Calculated properties

Compound; Symmetry; System; Theory; Remark; Result
LaCl3 (bulk); P63/m; etch reaction LaCl3(s) + 2 THF(g) → LaCl3(THF)2(g); RPBE//r2SCAN+rVV10; only r2SCAN+rVV10 has a lab check's verdict; overall reaction energy per atom removed 0.08 eV
amorphous Ga-Zn oxide (Ga:Zn = 2:1); -; "O atom (bonded to 2 Ga and 1 Zn; to 2 Ga and 2 Zn without the defect; 2.52 Å from the defect) at interstitial H (charge -1; as H on metal; nearest metals Ga at 1.6 Å, Zn at 1.8 Å, Ga at 3.0 Å, Ga at 3.1 Å and Ga at 3.2 Å)"; LAK on r2SCAN geometries; "such values missed their lab check; a learned potential made the glass; usually not the lowest form at this charge; includes a lasting rearrangement of the glass"; quadrupole coupling C_Q of ¹⁷O 3.47 MHz
copper dialuminide (CuAl2); I4/mcm; vacancy-mediated migration of Sc, substituting for Al, as a complex with a vacant Al site; optB86b-vdW on r2SCAN geometries; not checked against measurements; solute-vacancy binding energy (positive if they attract) 1.09 eV
clean germanium (001) surface with a 2×1 reconstruction; -; reaction S (adatom) + Ge (top layer) → S (top layer) + Ge (adatom) (an adatom's exchange into the top layer), 2.56 nm² simulation cell; RPBE//r2SCAN+rVV10; not checked against measurements; "reaction energy 0.33 eV; reaction energy (to the product, at the best site found) -0.16 eV"
the aqueous cleavage of the Mo-O bond of MoO2(OH)-OMoO2OH (a cluster model of MoO3) by acid hydrolysis with H3O⁺; -; 2 further explicit waters, etchant at 1 mol/L, hydrolysis; r2SCAN-D4/SMD//B3LYP-D4; "this method missed its lab check; the metal has fewer neighbors than in many solids, so may react far more easily than its film; the metal may hold too few waters; ωB97M-V's barriers on metals are below measured ones; forms with a further bridge, which can be much lower, were left out"; "Gibbs energy barrier at 25 °C (largest rise from the reactants or any minimum reached first) 44.5 kJ/mol; log10 of the Eyring rate per bond in s⁻¹ (25 °C, 1 mol/L of etchant) 5.0"
α-alumina; R-3c; complex of a Si substitutional on Al and a Si substitutional on Al, most stable configuration of each charge state; r2SCAN meta-GGA; not checked against measurements; "lowest principal value of the elastic dipole (positive if it expands the crystal) (charge -2, Fermi level at the valence band top) 19.6 eV; middle principal value of the elastic dipole (positive if it expands the crystal) (charge -2, Fermi level at the valence band top) 42.1 eV; highest principal value of the elastic dipole (positive if it expands the crystal) (charge -2, Fermi level at the valence band top) 42.1 eV"
monoclinic HfO2; P21/c; Y on Hf's site next to interstitial H, net spin 0 μB at charge 0 and 1 μB at charge -1; HISS; "one charge is never the lowest (negative U); this method missed its lab check"; "transition level above valence band (0/-1) 6.35 eV; transition level below conduction band (0/-1) 0.22 eV"
an O vacancy near the interface of amorphous HfO2 on amorphous SiO2; -; 2.9 Å into the amorphous HfO2 from interface 2, total charge +1, reaction: H in the O vacancy → the vacancy + H on a nearby anion; r2SCAN meta-GGA; "one path at one site in one model; the products have a lower arrangement; only H's modes are counted, with one too many at the saddle; not checked against measurements"; "zero-point correction to the forward barrier (with hydrogen) 0.021 eV; zero-point correction to the forward barrier (with deuterium) 0.015 eV; zero-point correction to the reverse barrier (with hydrogen) -0.089 eV; zero-point correction to the reverse barrier (with deuterium) -0.063 eV; zero-point correction to the reaction energy (with hydrogen) 0.110 eV; zero-point correction to the reaction energy (with deuterium) 0.078 eV"
Be-alloyed rock-salt CaO containing 1 Be in place of Ca per 16 formula units; -; R3m, stress-free, axes apc ≤ bpc ≤ cpc; PBEsol on r2SCAN+rVV10 geometries; not checked against measurements; "mean Born effective charge of O along a -2.31 e; mean Born effective charge of O along b -2.31 e; mean Born effective charge of O along c -2.31 e"
reaction Rh(C2H4)2(acac)* → Rh(C2H4)(acac)* + C2H4* on Rh(111) precovered with 7.6 CO per nm²; -; 1.57 nm² cell, acac: acetylacetonate; optB88-vdW//rev-vdW-DF2; "the same calculation in rev-vdW-DF2 missed its lab check on clean surfaces' barriers; the barrier may be far too high, as the path may not begin at the reactant's lowest pose; a lower path may have been missed; any barrier to entering the layer is left out; no saddle was found on the path"; energy of the proposed path's top relative to the gas-phase reactant -1.21 eV
tetragonal SrTiO3; I4/mcm; Mn on Ti's site, charge 0, spin 3/2, about C1 symmetry, nucleus: O with 1 Ti at 1.91 Å, 1 Mn at 1.96 Å and 3 Sr at 2.68 to 2.77 Å, 1.96 Å from the atom with the most spin; r2SCAN on HSE06 geometries; "some of the distortion may be the host's own; its structure isn't quite that of the measured centre"; "quadrupole coupling eQVzz/h of ¹⁷O -3.35 MHz; net spin on the atom (in its Voronoi cell) 0.016 electrons"
amorphous ternary oxide containing indium and zinc in a mole ratio of 2 to 1; -; "O atom (bonded to 3 In and 1 Zn; 2.61 Å from the defect) at an O vacancy (charge +2; the missing O was bonded to 4 In; nearest metals In at 2.4 Å, In at 2.4 Å, In at 2.7 Å, In at 2.9 Å and Zn at 3.6 Å)"; r2SCAN meta-GGA; "such values missed their lab check; a learned potential made the glass"; "quadrupole coupling C_Q of ¹⁷O 4.41 MHz; field-gradient asymmetry η 0.52"
amorphous In-Ga oxide (In:Ga = 2:1); -; "O atom (bonded to 2 In and 1 Ga; 3.99 Å from the defect) at an O vacancy with one H 4.1 Å away (charge -1; as H on metal; the missing O was bonded to 1 In and 2 Ga; the metals nearest to the vacant site are In at 1.6 Å, In at 1.6 Å, In at 2.9 Å, In at 3.2 Å and Ga at 3.5 Å)"; HSE06 on r2SCAN geometries; "such values missed their lab check; a learned potential made the glass; metals trap two of the electrons, and in HSE06 such forms are almost never as stable as charge +1"; quadrupole coupling C_Q of ¹⁷O 5.88 MHz
V_O near the m-ZrO2(001)/a-SiO2 interface; -; depth 5.9 Å into m-ZrO2 measured from interface 2, 3 Zr neighbours; HSE06 hybrid DFT; "one site in one model; this method missed its lab check"; isotropic Zr-91 hyperfine coupling of the atom with the most spin (charge state -1) -23.6 MHz
alpha-quartz germanium dioxide; -; complex of the H interstitial and a vacant O site, charge +1, C1 symmetry, local vibrational mode: the 2nd highest of 4, a bend or wag of H across its bond to O; HSE06 at r2SCAN's lattice; -; harmonic wavenumber 1288 cm-1
hydroxylated α-cristobalite SiO2(101) (4.9 OH/nm², single silanols); -; "etch step (*O)SiF3 + HCOOH(g) → *OH + SiF3(OCHO)(g) (HCOOH breaking the last Si-O back bond; once the site has reacted with 2 HF), lateral cell size: 1.63 nm²"; RPBE//r2SCAN+rVV10; "r2SCAN+rVV10 missed its lab check on barriers; a higher saddle may lie on the way; the saddle covers only a later part of the step; the saddle covers only part of the step; the saddle may be that of another motion"; reverse barrier (from the adsorbed products) 0.95 eV
clean Si-Co-Si trilayer-terminated CoSi2(111); -; "surface Si atom (bonded to 3 Co and 2 Si, and to F of the adsorbate; 0.3 Å below the adsorbate-free surface's top heavy atom; one of 2 alike) beside intact adsorbed MoF6, adsorbed at a surface density of 0.91 × 10¹⁴ per cm²"; r2SCAN ΔSCF on r2SCAN+rVV10 geometries; "its lab check passed, but had no case like this; partly dissociated, with a bond stretched by over 18%; at best metastable, as a reacted form is lower"; "core-level Si 2p3/2 binding energy (from the Fermi level, calibrated to one measured line) 100.15 eV; core-level Si 2p3/2 binding-energy shift (relative to the substrate's own line) 0.76 eV; initial-state part of the Si 2p3/2 shift (relative to the substrate's own line) 0.64 eV; final-state (screening) part of the Si 2p3/2 shift (relative to the substrate's own line) 0.12 eV"
silicon-I; -; complex of Se on a lattice site and Ge on a lattice site, charge +1, spin 1/2, about C3v symmetry, nucleus: Si with 4 Si at 2.35 to 2.36 Å, 5.78 Å from the atom with the most spin, mean of 3 alike; PBEsol on HSE06 geometries; "probably depends on the cell's size; the isotropic part lacks core polarization"; "isotropic ²⁹Si hyperfine coupling a -16.6 MHz; axial ²⁹Si hyperfine coupling b (A∥ = a + 2b) -0.47 MHz"
zinc-blende InP; F-43m; Be on In's site next to P on In's site, in its lowest form at each charge; r2SCAN meta-GGA; -; "transition level above valence band (0/-1) 1.03 eV; pressure coefficient of the transition level's height above the valence band (0/-1) 18 meV/GPa; pressure coefficient of the transition level's depth below the conduction band (0/-1) 67 meV/GPa"
pristine AlN (10-10) facet; -; "surface N atom (bonded to 2 Al, and to Ta of the adsorbate; 0.3 Å above the adsorbate-free surface's top heavy atom) beside reacted TaCl5 (split into Cl4Ta (on Al and N) and Cl (on Al)), adsorbed at a surface density of 1.08 × 10¹⁴ per cm²"; r2SCAN on r2SCAN+rVV10 geometries; other products may be lower; "Bader charge of N (ground state) -1.74 e; Bader charge of N (with the core hole, counting its charge) -1.42 e"
amorphous phase of In-Ga-Zn-O with 1:2:1 cation stoichiometry; -; "O atom (neighbours Ga at 1.83 Å (which has 5 O), Ga at 1.89 Å (5 O), Zn at 1.98 Å (4 O); 2.36 Å from the defect) at an O vacancy with one H 2.3 Å away (charge -1; as H on metal; the missing O was bonded to 1 In, 2 Ga and 1 Zn; the metals nearest to the vacant site are Ga at 1.6 Å, In at 1.7 Å, Ga at 2.5 Å, Zn at 2.6 Å and In at 3.7 Å)"; r2SCAN ΔSCF; "not checked against measurements; a learned potential made the glass; metals trap two of the electrons, and in HSE06 such forms are almost never as stable as charge +1; without the cell's charged background, about 0.2 eV higher per unit of positive charge"; core-level O 1s binding-energy shift (relative to its element's mean in the defect-free film) -0.41 eV
Nb3Al; Pm-3n; free-standing 1.5 nm thick (100) film, 11 atomic layers, both faces Al/Nb-terminated, 300 K, current along the less conductive in-plane <100> axis; PBEsol + non-self-consistent spin-orbit coupling on rescaled r2SCAN geometries; "not checked against measurements; functionals differ widely on its moments"; "ballistic conductance per width 7.47 G₀/nm; ballistic conductance per cross-sectional area 0.390 ×10¹⁵ S/m²; ratio to the bulk's ballistic conductance per area 0.432; ratio to the bulk's conductivity (at the same constant relaxation time) 0.238"
Mo36Si24N40 in the amorphous state; -; melt-quench model; DFT (PBEsol); a learned potential made the glass; "shortest distance from Si to the nearest Si 2.29 Å; shortest distance from Si to the nearest Mo 2.36 Å; shortest distance from Si to the nearest N 1.67 Å; shortest distance from Mo to the nearest Mo 2.25 Å; shortest distance from Mo to the nearest N 1.85 Å; shortest distance from N to the nearest N 2.40 Å"
wurtzite gallium nitride; P63mc; complex of a Mn substitutional on Ga and a Be substitutional on Ga, charge +1, spin 1, about Cs symmetry, nucleus: N with 1 Mn at 1.83 Å and 3 Ga at 2.02 to 2.04 Å, 1.83 Å from the atom with the most spin, mean of 2 alike; HSE06 hybrid DFT; -; "principal ¹⁴N hyperfine value (smallest in size) -0.20 MHz; principal ¹⁴N hyperfine value (middle in size) -1.68 MHz; principal ¹⁴N hyperfine value (largest in size) -8.10 MHz; core-polarization part of the isotropic ¹⁴N hyperfine coupling 2.05 MHz"
the reaction Si2Cl6* → 2 SiCl3* on Co/Si-terminated CoSi(100) precovered with 2.6 CH2CHCH2 per nm²; -; 1.17 nm² cell; rev-vdW-DF2; "this method missed its lab check on clean surfaces' barriers; it may split as it lands"; activation barrier from the adsorbed reactant 1.44 eV
reaction MoO2(acac)2* → MoO(acac)2* + O* on Mo(110) precovered with 4.6 NH per nm²; -; 1.75 nm² cell, acac: acetylacetonate; r2SCAN+rVV10//rev-vdW-DF2; "the same calculation in rev-vdW-DF2 missed its lab check on clean surfaces' barriers; the barrier may be too high, as the path starts above the reactants' lowest state; the layer rearranges into a higher form than its reference, and a lower one may exist; it binds differently on the clean surface"; energy of the transition state less that on the clean surface, both relative to the gas 0.97 eV
gaseous SbO2; -; name: antimony dioxide; binary-encounter-Bethe (BEB) theory on G0W0 levels//ωB97X-D3(BJ); not checked against measurements; "electron-impact ionization rate coefficient (Maxwellian electrons, kT = 2 eV) 1.5e-16 m³/s; electron-impact ionization rate coefficient (Maxwellian electrons, kT = 3 eV) 1.4e-15 m³/s; electron-impact ionization rate coefficient (Maxwellian electrons, kT = 5 eV) 9.4e-15 m³/s; electron-impact ionization rate coefficient (Maxwellian electrons, kT = 10 eV) 5e-14 m³/s"
monoclinic zirconia; -; complex of a Ge substitutional on Zr and a F substitutional on O, charge 0, spin 1/2, on the O site with 3 Zr at a mean 2.09 Å, about C1 symmetry, nucleus: F with 2 Zr at 2.10 to 2.22 Å, part of the defect, 2.48 Å from the atom with the most spin; HSE06 hybrid DFT; "this charge is never the stable one; in a test radical the isotropic part was over 25% off the all-electron value"; "isotropic ¹⁹F hyperfine coupling a 296 MHz; axial ¹⁹F hyperfine coupling b (A∥ = a + 2b) 41.7 MHz"
amorphous ternary oxide containing indium and gallium in a mole ratio of 1 to 2; -; "O atom (bonded to 1 In and 3 Ga; 2.88 Å from the defect) at an O vacancy (charge 0; the missing O was bonded to 2 In and 1 Ga; nearest metals In at 1.6 Å, Ga at 1.8 Å, In at 2.7 Å, Ga at 3.0 Å and Ga at 3.3 Å)"; r2SCAN meta-GGA; "not checked against measurements; a learned potential made the glass; with the core hole its sign may differ"; "initial-state O 1s binding-energy shift (relative to its element's mean in the defect-free film) 0.58 eV; initial-state O 1s binding-energy shift (relative to the same atom without the defect) -0.13 eV"
W(CH3)6 + GeH4 → WH(CH3)5 + GeH3CH3 (gas-phase ligand exchange); -; -; CCSD(T)//ωB97X-D3(BJ); not checked against measurements; reaction enthalpy at 298 K -29.6 kJ/mol
the gas-phase protolysis WO2(OH)Cl + H2O → WO2(OH)2 + HCl; -; -; ωB97M-V//ωB97X-D3(BJ); -; "Eckart tunneling factor at the highest transition state (100 °C) 1.5; Eckart tunneling factor at the highest transition state (200 °C) 1.3; Eckart tunneling factor at the highest transition state (300 °C) 1.2; Eckart tunneling factor at the highest transition state (400 °C) 1.1"
Hf(NEtMe)4 adsorbed on fluorinated bixbyite In2O3(111), with 3.4 bridging F per nm²; -; molecular adsorption, coverage 0.56 nm⁻²; RPBE-D3//r2SCAN+rVV10; "not checked against measurements; a bond of the surface opens"; adsorption energy (negative if bound) -2.11 eV